{"formula": "In_Si substitutional defect at the Si(111)-SiO₂ interface, abrupt-interface model", "case": "1.95·10¹⁴ at./cm²", "xc": "r²SCAN", "remark": "energies inside the insulator are largely the cost of charging the slab; an idealized interface; this method failed its lab check", "interstitial energy in the SiO₂ interior with respect to the main interface site [eV]": 1.40}
{"formula": "SrHg(100) [Pm-3m]/Pr₂O₂Te(102) [I4/mmm] stack", "xc": "r2SCAN+rVV10 with HSE06 band edges", "remark": "this method failed a lab check: a barrier's change between two metals on one substrate; 4f levels left out", "Schottky barrier Φ_n [eV]": 1.04, "Schottky barrier Φ_p [eV]": 1.21}
{"formula": "C2/c Ba2ZnO3(010) on R3m GeTe(11-20)", "xc": "r2SCAN+rVV10", "work of interfacial separation [J/m²]": 0.36, "shortest nearest-neighbor distance across the interface [angstrom]": 3.59, "interfacial dipole [eV]": -1.40}
{"formula": "Si–Ge₀.₈₇₅Si₀.₁₂₅ heterointerface, strained to Si₀.₇₅Ge₀.₂₅ (001)", "xc": "HSE06 with spin–orbit coupling", "CBO (Ge0.875Si0.125 − Si) [eV]": 0.486, "VBO (Si − Ge0.875Si0.125) [eV]": -0.792, "calculated energy gap of Si [eV]": 0.961, "calculated energy gap of Ge0.875Si0.125 [eV]": 0.654}
{"formula": "amorphous HfO₂ with an IrSc metal gate", "xc": "r²SCAN", "remark": "a learned potential made the glass; this method failed a lab check: effective work function on HfO₂", "EWF [eV]": 3.647}
{"formula": "In₀.₆₈₇₅Ga₀.₃₁₂₅As₀.₆₈₇₅Sb₀.₃₁₂₅–GaSb heterointerface, strained to GaSb (110)", "xc": "HSE06 with spin–orbit coupling", "CBO (GaSb − In₀.₆₈₇₅Ga₀.₃₁₂₅As₀.₆₈₇₅Sb₀.₃₁₂₅) [eV]": 0.768, "VBO (In₀.₆₈₇₅Ga₀.₃₁₂₅As₀.₆₈₇₅Sb₀.₃₁₂₅ − GaSb) [eV]": -0.315, "calculated energy gap of In₀.₆₈₇₅Ga₀.₃₁₂₅As₀.₆₈₇₅Sb₀.₃₁₂₅ [eV]": 0.141, "calculated energy gap of GaSb [eV]": 0.593}
{"formula": "AlGaN₂(0001) covered by HfIr₃", "xc": "r²SCAN", "γ_int [J/m²]": 1.91}
{"formula": "NiO(100) [Fm-3m] with a Ba₂SnO₄(001) [I4/mmm] overlayer", "xc": "r2SCAN+rVV10", "work of interfacial separation [J/m²]": 0.99, "shortest nearest-neighbor distance across the interface [angstrom]": 2.17, "interfacial dipole [eV]": -2.05}